DFT results

PtAu in P4/mmm, #123; SCAN; mixing energy relative to Au and Pt in the Fm-3m structure: 102.5 meV/atom